r2SCAN gives Ni6Si5 in P21/m an electronic DOS at the Fermi energy of 0.16 per eV per atom.